Calculated properties

RPBE//rev-vdW-DF2 predicts that CHCHCHCHCHO adsorbed on Cu(111) (remark: the same calculation in rev-vdW-DF2 missed its lab check) has a formation energy relative to CH4(g), H2O(g) and H2(g) of 8.75 eV.

r2SCAN+rVV10//rev-vdW-DF2 predicts that Co(CH2CHCH2) adsorbed on the Co(0001) surface (remark: the same calculation in rev-vdW-DF2 missed its lab check) has a formation energy relative to Co(s), CH4(g) and H2(g) of 3.27 eV.

RPBE//rev-vdW-DF2 gives SiF(CH3)2 adsorbed on the Ir(111) surface (remark: the same calculation in rev-vdW-DF2 missed its lab check) a formation energy relative to CH4(g), SiH4(g), HF(g) and H2(g) of -1.04 eV.

HISS gives the fluorine-on-oxygen substitutional defect in In2O3 (amorphous) (at an O site originally bonded to In at 2.07 Å, In at 2.08 Å, In at 2.14 Å, Fermi level at the conduction band minimum, against ½F2 and ½O2) (remark: a learned potential made the glass; not checked against measurements; one site in one model) a formation energy in charge state +1 of -1.65 eV.

rev-vdW-DF2 predicts that Si-terminated PtSi(011) slab (axes b < a < c) carrying adsorbed SiHI2 (remark: this method missed its lab check) has a formation energy relative to HI(g), SiH4(g) and H2(g) of -2.64 eV.

r2SCAN predicts that O interstitial in an amorphous In-Zn mixed oxide (In:Zn = 1:3 by moles of metal) (at a site where it rests at charge 0 as a peroxide ion, with O bonded to Zn at 1.98 Å, In at 2.13 Å, and O bonded to Zn at 1.95 Å, Zn at 2.16 Å, Zn at 2.19 Å, Fermi level at the conduction band minimum, against ½O2) (remark: a learned potential made the glass; not checked against measurements, and a related check on crystals missed; one site in one model) has a formation energy in charge state 0 of 0.74 eV and a formation energy in charge state -2 of -0.52 eV.

HISS gives nitrogen substituting for oxygen in amorphous indium gallium zinc oxide (In:Ga:Zn = 1:4:1) (at an O site originally bonded to Ga at 1.83 Å, Ga at 1.92 Å, Ga at 2.15 Å, Fermi level at the conduction band minimum, against ½N2 and ½O2) (remark: a learned potential made the glass; not checked against measurements, and a related check on crystals missed; one site in one model) a formation energy in charge state -1 of 3.18 eV.

HISS predicts that the Cl dopant at the O site of amorphous Ga-Zn-O with cation ratio Ga:Zn = 1:1 (at an O site originally bonded to Ga at 1.84 Å, Ga at 1.89 Å, Zn at 1.91 Å, Fermi level at the conduction band minimum, against ½Cl2 and ½O2) (remark: a learned potential made the glass; not checked against measurements; one site in one model; includes a lasting rearrangement of the glass) has a formation energy in charge state -1 of 2.17 eV.

HSE06 (relaxed in HSE06) predicts that amorphous InGaZnO4 (quenching rate = 3 K/ps) with one O atom replaced by F (at an O site originally bonded to Zn at 1.98 Å, In at 2.15 Å, In at 2.17 Å, In at 2.19 Å, Fermi level at the conduction band minimum, against ½F2 and ½O2) (remark: a learned potential made the glass; not checked against measurements; one site in one model) has a formation energy in charge state +1 of -1.07 eV and a formation energy in charge state -1 of 1.32 eV.

HSE06 gives N on O's site in amorphous In-Ga-Zn oxide (In:Ga:Zn = 3:1:1) (at an O site originally bonded to In at 2.03 Å, In at 2.06 Å, In at 2.09 Å, Fermi level at the conduction band minimum, against ½N2 and ½O2) (remark: a learned potential made the glass; not checked against measurements, and a related check on crystals missed; one site in one model) a formation energy in charge state +1 of 4.84 eV and a formation energy in charge state -1 of 4.50 eV.

r2SCAN+rVV10//rev-vdW-DF2 gives star-C4 adsorbed on Si-terminated Mo3Si(110) (star-C4: three bare carbon atoms around a fourth) (remark: the same calculation in rev-vdW-DF2 missed its lab check; the surface itself rearranges) a ΔE_form (ref. CH4(g) and H2(g)) of 9.37 eV.

HSE06 gives an O vacancy holding two H in amorphous In-Ga-Zn oxide (In:Ga:Zn = 1:2:1) (mean over sites, Fermi level at the conduction band minimum, against ½O2 and ½H2) (remark: a learned potential made the glass; not checked against measurements) a formation energy in charge state +2 of 2.70 eV and a formation energy in charge state 0 of 3.75 eV.

optB88-vdW//rev-vdW-DF2 predicts that Al(acac)I adsorbed on Al-terminated θ-CuAl2(001) (acac: acetylacetonate) (remark: the same calculation in rev-vdW-DF2 missed its lab check; the surface itself rearranges) has a reaction energy of formation from solid aluminum and the gases CH4, H2O, HI and H2 of 0.13 eV.

r2SCAN+rVV10//rev-vdW-DF2 gives AlI2 on the mixed aluminum/cobalt-terminated CoAl (110) surface (remark: the same calculation in rev-vdW-DF2 missed its lab check; a bond is so stretched that an adsorbate may be little more than its pieces; some starts fell apart, so it may be short-lived; the slab's lower magnetic state isn't used) a formation energy relative to Al(s), HI(g) and H2(g) of -4.96 eV.

RPBE//rev-vdW-DF2 gives CH2C(O)CHC(C)O adsorbed on Ru(10-11) (remark: the same calculation in rev-vdW-DF2 missed its lab check) a formation energy relative to CH4(g), H2O(g) and H2(g) of 7.03 eV.

optB88-vdW//rev-vdW-DF2 predicts that SiI3/δ-Ni2Si(100) (Ni-terminated, axes b < a < c) (remark: the same calculation in rev-vdW-DF2 missed its lab check; some starts fell apart, so it may be short-lived) has a formation energy relative to HI(g), SiH4(g) and H2(g) of -4.78 eV.

r2SCAN+rVV10//rev-vdW-DF2 predicts that cyclic CCHCHCHCHCH adsorbed on the Si-terminated (10-11) surface of hexagonal MoSi2 (remark: the same calculation in rev-vdW-DF2 missed its lab check) has a ΔE_form (ref. CH4(g) and H2(g)) of 6.88 eV.

HISS gives the H2O/2OH defect from one additional water molecule in amorphous In-Ga-Zn-O (cation composition 1:3:6) (at a site beside a void where it rests at charge 0 as two hydroxyls, with O bonded to Zn at 2.01 Å, Zn at 2.22 Å, In at 2.28 Å, and O bonded to Ga at 2.06 Å, In at 2.17 Å, In at 2.20 Å, Fermi level at the conduction band minimum, against water vapour) (remark: a learned potential made the glass; not checked against measurements, and a related check on crystals missed; without dispersion; one site in one model) a formation energy in charge state 0 of -0.85 eV.

rev-vdW-DF2 predicts that SiH3 adsorption on Ru/Si-terminated CsCl-type RuSi(110) (remark: this method missed its lab check) has a ΔE_form (ref. SiH4(g) and H2(g)) of -1.34 eV.

RPBE//rev-vdW-DF2 predicts that Ni(111) with adsorbed cyclo-C(CHCH2)CHCHCHCH (remark: the same calculation in rev-vdW-DF2 missed its lab check) has a ΔE_form (ref. CH4(g) and H2(g)) of 8.67 eV.

rev-vdW-DF2 gives CH3CH2CH2C adsorbed on Mo(110) (remark: this method missed its lab check) a ΔE_form (ref. CH4(g) and H2(g)) of 1.76 eV.

HISS gives oxygen vacancy (V_O) in the vicinity of the HfO2/Si(001) interface (4.2 Å into the amorphous HfO2 from interface 2, the lower (001) face of Si against HfO2, at a site bonded to 3 Hf, Fermi level at the VBM of Si, against O2 molecules) (remark: one site in one model; the defect moves or rebonds away from this site; not converged with the cell's size; a lower structure may be missing; not checked against measurements) a defect formation energy in charge state +2 of 3.40 eV.

r2SCAN gives a N2 molecule at an interstitial site in amorphous InGaZnO with an In:Ga:Zn ratio of 2:1:3 (mean over sites beside voids, Fermi level at the conduction band minimum, against N2 gas) (remark: a learned potential made the glass; not checked against measurements; without dispersion) a formation energy in charge state 0 of 1.39 eV.

rev-vdW-DF2 gives SiH3 adsorbed on Rh(211) (remark: this method missed its lab check; a bond is so stretched that an adsorbate may be little more than its pieces; some starts fell apart, so it may be short-lived) a ΔE_form (ref. SiH4(g) and H2(g)) of -2.49 eV.